Computed values

| crystal | symmetry | method | remark | energy of mixing from Se and S in the C2221 structure [meV/atom] |
|---|---|---|---|---|
| SeS₇ | P1, #1 | HSE06+D3(BJ) | doubtful: it includes the strain energy of another functional's geometry | 10.28 |